Simulation summary

We ran GGA-PBEsol on hexagonal scandium tungsten boride (ScW2B6) in P6/mmm (remark: doubtful) and found that its DOS within ~0.2 eV of EF is 0.356 states/eV per atom.

We ran EV93 on trigonal V2HfS3Se3 in P3m1 (fixed HfSn2S3Se3 cell) and found that its DOS within ~0.2 eV of EF is 0.735 states/eV per atom, its degree of spin polarisation around EF is 85.58 % and its maximum atom-resolved spin moment is 1.511 μB.

We ran BLYP on orthorhombic intermetallic RhPtZnCd in Pmmm and found that its DOS within ~0.2 eV of EF is 0.356 states/eV per atom.

When cubic intermetallic BaSr3Pd in Pm-3m is calculated with WC (remark: doubtful), the DOS within ~0.2 eV of EF is 0.836 states/eV per atom.

When tetragonal intermetallic LaAg4Ga2 in I4/mmm is calculated with r²SCAN, the DOS within ~0.2 eV of EF is 0.378 states/eV per atom.

We ran rSCAN on A15 AlV3 and found that its DOS within ~0.2 eV of EF is 1.126 states/eV per atom, its degree of spin polarisation around EF is -26.86 % and its maximum atom-resolved spin moment is 0.518 μB.

When tetragonal manganese aluminum silicide (Mn4Al3Si) in P4/mmm is calculated with LDA, the DOS within ~0.2 eV of EF is 0.999 states/eV per atom, the degree of spin polarisation around EF is -42.57 % and the maximum atom-resolved spin moment is 1.807 μB.

We ran LDA on hexagonal lithium beryllium phosphide (LiBeP) in P63/mmc and found that its DOS within ~0.2 eV of EF is 0.054 states/eV per atom.

When tetragonal zirconium titanium zinc silicide (ZrTiZn2Si4) in P4mm is calculated with r²SCAN, the DOS within ~0.2 eV of EF is 0.303 states/eV per atom.

When orthorhombic Ca2CuO3 (dicalcium cuprate) in Immm (uniaxial strain ε = -3% along [100]) is calculated with MS2, the DOS within ~0.2 eV of EF is 0.116 states/eV per atom.

When CoNi2Cu in P4/mmm is calculated with optPBE-vdW, the DOS within ~0.2 eV of EF is 0.848 states/eV per atom, the ⟨vF⟩ is 3.361 10⁵ m/s, the degree of spin polarisation around EF is -60.43 % and the maximum atom-resolved spin moment is 1.703 μB.

When tetragonal intermetallic Y3PdAg2 in P4/mmm is calculated with HSE, the DOS within ~0.2 eV of EF is 0.645 states/eV per atom, the modulus of rigidity (Hill average) is 23.24 GPa, the Young's modulus (Voigt–Reuss–Hill average) is 62.98 GPa, the elastic stiffness coefficient c11 is 98.55 GPa, the elastic stiffness coefficient c12 is 64.66 GPa and the elastic stiffness coefficient c13 is 58.79 GPa.

We ran WC on monoclinic AgKPCl6 in C2 and found that its DOS within ~0.2 eV of EF is 0.345 states/eV per atom.

We ran GGA-PBEsol on orthorhombic intermetallic LiAgCu in Imm2 (fixed AuAgCu cell) and found that its DOS within ~0.2 eV of EF is 0.299 states/eV per atom, its Drude plasma energy ħω_p averaged over directions is 7.149 eV and its directionally averaged resistivity–mean free path product is 9.703 10⁻¹⁶ Ω m².

We ran MS-PBEl on WNi4 in I4/m (-2.4% uniaxial strain along [110]) and found that its DOS within ~0.2 eV of EF is 0.931 states/eV per atom.

We ran OFR2 on CaZnSn in P63mc (at 1.5 GPa) and found that its DOS within ~0.2 eV of EF is 0.095 states/eV per atom.

We ran r2SCAN-L on rhombohedral intermetallic LaPt4Al3 in R-3m (+1.5% isotropic strain within the (11-20) plane) and found that its DOS within ~0.2 eV of EF is 0.266 states/eV per atom.

When AgAuS2 in C2/m (+2% uniaxial strain along [100], other dimensions held) is calculated with r2SCAN-L, the DOS within ~0.2 eV of EF is 0.098 states/eV per atom.

We ran r²SCAN on tetragonal La2PSb in P4/mmm and found that its DOS within ~0.2 eV of EF is 0.053 states/eV per atom.

We ran SCAN on hexagonal intermetallic Ni2GaZn in P63/mmc and found that its DOS within ~0.2 eV of EF is 0.539 states/eV per atom.

We ran r2SCAN+SOC on hexagonal tungsten zirconium germanide (WZrGe2) in P-6m2 (remark: doubtful) and found that its DOS within ~0.2 eV of EF is 0.510 states/eV per atom.

We ran LDA+SOC on cubic calcium silver silicide (Ca2AgSi) in Fm-3m and found that its DOS within ~0.2 eV of EF is 0.445 states/eV per atom and its ⟨vF⟩ is 5.285 10⁵ m/s.

We ran rev-vdW-DF2 on rhombohedral TaSe2 (tantalum diselenide) in R-3m (+1.12% [1-100]/[11-20] shear strain) and found that its DOS within ~0.2 eV of EF is 0.556 states/eV per atom, its ⟨vF⟩ is 4.847 10⁵ m/s, its elastic strain energy is 0.484 meV per atom and its σ_shear is 0.597 GPa.

When tetragonal intermetallic TiPt6Pd in P4/mmm ((001) biaxial strain, ε∥ = +2%, ε⊥ = 0) is calculated with LDA, the DOS within ~0.2 eV of EF is 1.005 states/eV per atom.